Th2(CN2)N2 in Immm / hybrid DFT (HSE06) / theoretical band gap 3.15 eV